Simulation summary

Calculations on In₅Pt₂Mg₄ (P2/m) with r²SCAN yield an ε2 at 3 eV excluding the intraband (Drude) term of 7.4 and an ε2 at 5 eV excluding the intraband (Drude) term of 3.0.

Calculations on Al₂Cu₄La₃ (C2/m) with r²SCAN yield an ε2 at 3 eV excluding the intraband (Drude) term of 8.0 and an ε2 at 5 eV excluding the intraband (Drude) term of 7.0.

Calculations on Au₈Mg₂Ge (Immm) with r²SCAN yield an ε2 at 0.5 eV excluding the intraband (Drude) term of 101, an ε2 at 0.75 eV excluding the intraband (Drude) term of 59, an ε2 at 1 eV excluding the intraband (Drude) term of 36, an ε2 at 1.25 eV excluding the intraband (Drude) term of 25, an ε2 at 1.5 eV excluding the intraband (Drude) term of 26 and an ε2 at 2 eV excluding the intraband (Drude) term of 16.

Calculations on Sr₆As₃O₂ (I4/mmm) with r²SCAN+rVV10 yield an ε2 at 0.5 eV excluding the intraband (Drude) term of 19, an ε2 at 0.75 eV excluding the intraband (Drude) term of 3.6, an ε2 at 1 eV excluding the intraband (Drude) term of 5.2, an ε2 at 1.25 eV excluding the intraband (Drude) term of 1.3, an ε2 at 1.5 eV excluding the intraband (Drude) term of 0.44 and an ε2 at 2 eV excluding the intraband (Drude) term of 0.83.

Calculations on ScRhIn (P-62m) with r²SCAN yield an ε2 at 3 eV excluding the intraband (Drude) term of 15 and an ε2 at 5 eV excluding the intraband (Drude) term of 7.4.

Calculations on PuZn2 (Fd-3m) with r²SCAN yield an ε2 at 0.5 eV excluding the intraband (Drude) term of 76, an ε2 at 0.75 eV excluding the intraband (Drude) term of 56, an ε2 at 1 eV excluding the intraband (Drude) term of 61, an ε2 at 1.25 eV excluding the intraband (Drude) term of 59, an ε2 at 1.5 eV excluding the intraband (Drude) term of 43 and an ε2 at 2 eV excluding the intraband (Drude) term of 21.

Calculations on RuTiHf₂ (P4/mmm) with r²SCAN yield an ε2 at 0.5 eV excluding the intraband (Drude) term of 34, an ε2 at 0.75 eV excluding the intraband (Drude) term of 29, an ε2 at 1 eV excluding the intraband (Drude) term of 42, an ε2 at 1.25 eV excluding the intraband (Drude) term of 31, an ε2 at 1.5 eV excluding the intraband (Drude) term of 21 and an ε2 at 2 eV excluding the intraband (Drude) term of 20.

With r²SCAN, we obtain for Pd₆Y₂Si (R3̄m) an ε2 at 0.5 eV excluding the intraband (Drude) term of 62, an ε2 at 0.75 eV excluding the intraband (Drude) term of 29, an ε2 at 1 eV excluding the intraband (Drude) term of 21, an ε2 at 1.25 eV excluding the intraband (Drude) term of 20, an ε2 at 1.5 eV excluding the intraband (Drude) term of 15 and an ε2 at 2 eV excluding the intraband (Drude) term of 22.

Calculations on FeB-type PtNd with r²SCAN yield an ε2 at 3 eV excluding the intraband (Drude) term of 14 and an ε2 at 5 eV excluding the intraband (Drude) term of 7.4.

With r²SCAN, we obtain for Zn₂LaBaSi₂ (P3̄m1) an ε2 at 3 eV excluding the intraband (Drude) term of 13 and an ε2 at 5 eV excluding the intraband (Drude) term of 7.6.

With r²SCAN, we obtain for Ni3PtSi2 (P4mm) an ε2 at 0.5 eV excluding the intraband (Drude) term of 36, an ε2 at 0.75 eV excluding the intraband (Drude) term of 30, an ε2 at 1 eV excluding the intraband (Drude) term of 32, an ε2 at 1.25 eV excluding the intraband (Drude) term of 39, an ε2 at 1.5 eV excluding the intraband (Drude) term of 25 and an ε2 at 2 eV excluding the intraband (Drude) term of 21.

Calculations on C₂₂H₁₆AgN₂O₈S₈ (P1̄) with r²SCAN+rVV10 yield an ε2 at 3 eV excluding the intraband (Drude) term of 0.87 and an ε2 at 5 eV excluding the intraband (Drude) term of 1.4.

With r²SCAN, we obtain for Sr2Pt4ZnGe3 (P-4m2) an ε2 at 3 eV excluding the intraband (Drude) term of 8.6 and an ε2 at 5 eV excluding the intraband (Drude) term of 5.5.

With r²SCAN, we obtain for Ir₂ZrMg (P4/mmm) an ε2 at 3 eV excluding the intraband (Drude) term of 13 and an ε2 at 5 eV excluding the intraband (Drude) term of 13.

Calculations on Cu₇Pt₅ (C222) with r²SCAN yield an ε2 at 0.5 eV excluding the intraband (Drude) term of 91, an ε2 at 0.75 eV excluding the intraband (Drude) term of 67, an ε2 at 1 eV excluding the intraband (Drude) term of 59, an ε2 at 1.25 eV excluding the intraband (Drude) term of 44, an ε2 at 1.5 eV excluding the intraband (Drude) term of 34 and an ε2 at 2 eV excluding the intraband (Drude) term of 21.

With r²SCAN, we obtain for AgCu₃ (C2/m) an ε2 at 0.5 eV excluding the intraband (Drude) term of 24, an ε2 at 0.75 eV excluding the intraband (Drude) term of 5.5, an ε2 at 1 eV excluding the intraband (Drude) term of 2.2, an ε2 at 1.25 eV excluding the intraband (Drude) term of 1.0, an ε2 at 1.5 eV excluding the intraband (Drude) term of 0.60 and an ε2 at 2 eV excluding the intraband (Drude) term of 5.6.

With r²SCAN, we obtain for Al₃In₂Ba₃ (P6₃/mmc) an ε2 at 3 eV excluding the intraband (Drude) term of 14 and an ε2 at 5 eV excluding the intraband (Drude) term of 4.2.

Calculations on V₈CN₂ (C2/m) with r²SCAN yield an ε2 at 0.5 eV excluding the intraband (Drude) term of 88, an ε2 at 0.75 eV excluding the intraband (Drude) term of 62, an ε2 at 1 eV excluding the intraband (Drude) term of 45, an ε2 at 1.25 eV excluding the intraband (Drude) term of 37, an ε2 at 1.5 eV excluding the intraband (Drude) term of 27 and an ε2 at 2 eV excluding the intraband (Drude) term of 26.

With r²SCAN+rVV10, we obtain for Zr₃Se₄ (P6₃/m) an ε2 at 3 eV excluding the intraband (Drude) term of 6.9 and an ε2 at 5 eV excluding the intraband (Drude) term of 7.2.

Calculations on ZrSc₄N₄ (I4/m) with r²SCAN yield an ε2 at 0.5 eV excluding the intraband (Drude) term of 35, an ε2 at 0.75 eV excluding the intraband (Drude) term of 18, an ε2 at 1 eV excluding the intraband (Drude) term of 14, an ε2 at 1.25 eV excluding the intraband (Drude) term of 13, an ε2 at 1.5 eV excluding the intraband (Drude) term of 18 and an ε2 at 2 eV excluding the intraband (Drude) term of 6.3.

With r²SCAN, we obtain for ScRuB4 (Pbam) an ε2 at 0.5 eV excluding the intraband (Drude) term of 39, an ε2 at 0.75 eV excluding the intraband (Drude) term of 30, an ε2 at 1 eV excluding the intraband (Drude) term of 24, an ε2 at 1.25 eV excluding the intraband (Drude) term of 20, an ε2 at 1.5 eV excluding the intraband (Drude) term of 16 and an ε2 at 2 eV excluding the intraband (Drude) term of 15.

Calculations on MoZr₅N₆ (C2/m) with r²SCAN yield an ε2 at 3 eV excluding the intraband (Drude) term of 3.6 and an ε2 at 5 eV excluding the intraband (Drude) term of 4.7.

Calculations on In₂MgCa (Fm3̄m) with r²SCAN yield an ε2 at 0.5 eV excluding the intraband (Drude) term of 180, an ε2 at 0.75 eV excluding the intraband (Drude) term of 41, an ε2 at 1 eV excluding the intraband (Drude) term of 32, an ε2 at 1.25 eV excluding the intraband (Drude) term of 28, an ε2 at 1.5 eV excluding the intraband (Drude) term of 18 and an ε2 at 2 eV excluding the intraband (Drude) term of 7.8.

Calculations on Rh₅Ti₃ (Pbam) with r²SCAN yield an ε2 at 0.5 eV excluding the intraband (Drude) term of 52, an ε2 at 0.75 eV excluding the intraband (Drude) term of 58, an ε2 at 1 eV excluding the intraband (Drude) term of 37, an ε2 at 1.25 eV excluding the intraband (Drude) term of 37, an ε2 at 1.5 eV excluding the intraband (Drude) term of 33 and an ε2 at 2 eV excluding the intraband (Drude) term of 30.

With r²SCAN, we obtain for GaTa₃ (I4̄) an ε2 at 0.5 eV excluding the intraband (Drude) term of 76, an ε2 at 0.75 eV excluding the intraband (Drude) term of 52, an ε2 at 1 eV excluding the intraband (Drude) term of 42, an ε2 at 1.25 eV excluding the intraband (Drude) term of 35, an ε2 at 1.5 eV excluding the intraband (Drude) term of 30 and an ε2 at 2 eV excluding the intraband (Drude) term of 23.

With r²SCAN, we obtain for Au2HfAl (Fm-3m) an ε2 at 0.5 eV excluding the intraband (Drude) term of 13, an ε2 at 0.75 eV excluding the intraband (Drude) term of 13, an ε2 at 1 eV excluding the intraband (Drude) term of 18, an ε2 at 1.25 eV excluding the intraband (Drude) term of 23, an ε2 at 1.5 eV excluding the intraband (Drude) term of 27 and an ε2 at 2 eV excluding the intraband (Drude) term of 22.

With r²SCAN, we obtain for Al₈Cu₄Zr (I4/mmm) an ε2 at 0.5 eV excluding the intraband (Drude) term of 97, an ε2 at 0.75 eV excluding the intraband (Drude) term of 73, an ε2 at 1 eV excluding the intraband (Drude) term of 52, an ε2 at 1.25 eV excluding the intraband (Drude) term of 45, an ε2 at 1.5 eV excluding the intraband (Drude) term of 34 and an ε2 at 2 eV excluding the intraband (Drude) term of 29.

Calculations on Pd₃MgSr₂Sb₄ (P4̄m2) with r²SCAN yield an ε2 at 0.5 eV excluding the intraband (Drude) term of 63, an ε2 at 0.75 eV excluding the intraband (Drude) term of 33, an ε2 at 1 eV excluding the intraband (Drude) term of 21, an ε2 at 1.25 eV excluding the intraband (Drude) term of 16, an ε2 at 1.5 eV excluding the intraband (Drude) term of 8.6 and an ε2 at 2 eV excluding the intraband (Drude) term of 4.3.

With r²SCAN, we obtain for Ni₄La₂Sb₃As (P4̄m2) an ε2 at 0.5 eV excluding the intraband (Drude) term of 63, an ε2 at 0.75 eV excluding the intraband (Drude) term of 44, an ε2 at 1 eV excluding the intraband (Drude) term of 26, an ε2 at 1.25 eV excluding the intraband (Drude) term of 19, an ε2 at 1.5 eV excluding the intraband (Drude) term of 16 and an ε2 at 2 eV excluding the intraband (Drude) term of 17.

Calculations on Al₂Ni₂Ca (P4/nmm) with r²SCAN yield an ε2 at 0.5 eV excluding the intraband (Drude) term of 107, an ε2 at 0.75 eV excluding the intraband (Drude) term of 60, an ε2 at 1 eV excluding the intraband (Drude) term of 37, an ε2 at 1.25 eV excluding the intraband (Drude) term of 22, an ε2 at 1.5 eV excluding the intraband (Drude) term of 14 and an ε2 at 2 eV excluding the intraband (Drude) term of 15.

Calculations on Al₃TiHf₁₂ (P4/mmm) with r²SCAN yield an ε2 at 0.5 eV excluding the intraband (Drude) term of 83, an ε2 at 0.75 eV excluding the intraband (Drude) term of 63, an ε2 at 1 eV excluding the intraband (Drude) term of 51, an ε2 at 1.25 eV excluding the intraband (Drude) term of 44, an ε2 at 1.5 eV excluding the intraband (Drude) term of 32 and an ε2 at 2 eV excluding the intraband (Drude) term of 23.

Calculations on CuRh₂Mg (C2/m) with r²SCAN yield an ε2 at 3 eV excluding the intraband (Drude) term of 11 and an ε2 at 5 eV excluding the intraband (Drude) term of 5.8.